| compound | space group | method | remark | total-energy difference E − E_Ia-3 [meV/atom] |
|---|---|---|---|---|
| indium oxide | C2/m, #12 | DFT-LDA | doubtful: it includes the strain energy of another functional's geometry | 77.53 |
| hexagonal La2O3 | P-3m1 | PBE+D3 | doubtful: it includes the strain energy of another functional's geometry | 4.14 |